First-principles data

According to HSE06, magnesium tin nitride (Cmmm) has a formation energy from the elements of -0.31 eV per atom.

According to r2SCAN, YZnSi (P63/mmc) has a compression modulus of 93 GPa.

At the optB86b-vdW level, Ca2Th2N3 (R-3m) shows a calculated density of 7.07 g/cm³, a decomposition energy (negative if stable) of 26 meV atom⁻¹ and an electronic density of states at the Fermi level N(E_F) of 0.39 per eV per atom.

At the Boltzmann equation in r2SCAN+rVV10 level, Tl2CaTe2 (R-3m) (temperature: 300) shows a r²SCAN+rVV10 κ_l,avg at T = 300 K of 1.15 W/m·K, a lattice thermal conductivity along the least conductive direction at 300 K (BTE, r2SCAN) of 1.09 W/m·K, a ratio of κ_L in the most conductive direction to that in the least conductive at 300 K (Boltzmann transport, r²SCAN) of 1.09, a r2SCAN BTE mode-averaged phonon linewidth normalized by frequency at 300 K of 3.60 % and a coherence fraction κ_C/(κ_P + κ_C) at 300 K from r2SCAN BTE calculations of 9.00 %.